First-principles data

## single gas-phase pair of neutral Sc and Xe atoms, lowest state identified, spin-unrestricted SCF
scalar-relativistic r²SCAN results
⟨S²⟩ at 1.2 Å: 8.76
⟨S²⟩ at 1.3 Å: 3.76
⟨S²⟩ at 1.4 Å: 3.76
⟨S²⟩ at 1.5 Å: 0.76
⟨S²⟩ at 1.6 Å: 0.76
⟨S²⟩ at 1.8 Å: 0.78

## single Ru adatom on the Cu(100) surface whose outermost layer is one-quarter Ge
transition-state theory on r²SCAN+rVV10 results
remark: not checked against measurements; the adatom is metastable, as it's lower once it enters or rearranges the surface; functionals disagree on its spin; the added element's arrangement is assumed
adatom hop rate per path along the easy diffusion direction at 25 °C: 0.00015 s⁻¹
adatom hop rate per path along the easy diffusion direction at 100 °C: 0.30 s⁻¹
adatom hop rate per path along the easy diffusion direction at 250 °C: 1700 s⁻¹
adatom hop rate per path along the easy diffusion direction at 400 °C: 210000 s⁻¹